Computed values

- GeNb2Mo2S8 (space group Cmce): r2SCAN+rVV10 modulus of rigidity (G) 48 GPa, Young's modulus E 117 GPa
- zirconium titanium oxide ZrTiO4 (space group I4_1/a): r2SCAN+U D_calc 5.22 g/cm3, decomposition energy ΔE_d (compound minus competing phases) 19 meV atom⁻¹; vs measured: ZrTiO4 (orthorhombic, Pbcn): density 5.15 g/cm³ (theoretical density from unit cell)
- Mg2FeTi3N6 (space group P2/m): r²SCAN D_calc 4.75 g/cm3, decomposition energy ΔE_d (compound minus competing phases) 33 meV atom⁻¹, crystal binding energy relative to isolated atoms 5.60 eV per atom, density of states at the Fermi energy 0.16 per eV per atom
- LaLuTiO5 (space group Pnma): HSE calculated E_g^dir 5.22 eV, D_calc 6.51 g/cm3, decomposition energy ΔE_d (compound minus competing phases) 22 meV atom⁻¹
- (0 1 1)-oriented Zr2Fe2GeSi surface (space group Pmma): r²SCAN surface energy σ 2.04 J/m^2
- Cd2SnSiAs4 (space group I-4): r2SCAN+rVV10 modulus of rigidity (G) 29 GPa, Young's modulus E 76 GPa
- Cu2IrO5 (space group C2/c): r²SCAN V/N 10.3 Å³ per atom
- La2Mg2Zn2HfWO12 (space group P2/c): HSE calculated energy gap 3.84 eV
- Sc3C2 (space group C2/m): r²SCAN (remark: the magnetic order is undecided) total magnetic moment per atom 0.19 μB per atom
- hafnium titanium tantalum silicide Hf15Ti47TaSi (space group Pm): r²SCAN K_0 116 GPa
- Pd2Cu intermetallic (space group Immm): r²SCAN enthalpy of formation -0.06 eV per atom
- Bi2Mg4O9 (space group P-3c1): a learned potential, on slabs that it relaxed and DFT didn't weighted surface energy ⟨γ⟩ from the Wulff construction (slabs optimised with an ML potential, not with DFT) 1.45 J/m^2, Wulff area fraction of the main facet family from slabs relaxed with a machine-learning potential but not with DFT 39 %, flatness of the Wulff construction from slabs optimized with a machine-learned interatomic potential and not with DFT 1.07, elongation of the Wulff polyhedron based on surface slabs relaxed by a machine-learned force field instead of DFT 1, ECS sphericity from MLFF-relaxed slabs without DFT relaxation 0.96
- CuCrP2S6 (space group P2_1/c): r2SCAN+rVV10 interlayer sliding barrier 2.07 meV Å⁻²
- Zr3Ti3Mo4Te3Se7S10 (space group P3): r2SCAN+rVV10 D_calc 5.02 g/cm3, decomposition energy ΔE_d (compound minus competing phases) 22 meV atom⁻¹, crystal binding energy relative to isolated atoms 5.00 eV per atom, density of states at the Fermi energy 0.12 per eV per atom
- La4Os12Ir3As49 (space group R-3): GGA-PBEsol V/N 18.4 Å³ per atom
- BiScS3 (space group Pnma): HSE calculated E_g^dir 2.63 eV, calculated band gap in the presence of spin-orbit coupling 1.96 eV